| crystal | case | functional | remark | result |
|---|---|---|---|---|
| F-atom loss on electron ionization of gaseous TiF4(NH3) (products: TiF3(NH3)⁺ + F + 2 e⁻) | - | r2SCAN-D4//ωB97X-D3(BJ) | not checked against measurements | thermochemical threshold at 0 K 12.65 eV |
| isolated H⁰–As⁰ atom pair | lowest state identified, atoms colliding head-on, vs. initial relative kinetic energy | scalar-relativistic MP2 | not checked against measurements | classical turning point at 1 eV 1.080 Å; classical turning point at 3 eV 1.010 Å; classical turning point at 10 eV 0.866 Å; classical turning point at 30 eV 0.681 Å; classical turning point at 100 eV 0.4544 Å; classical turning point at 300 eV 0.2919 Å |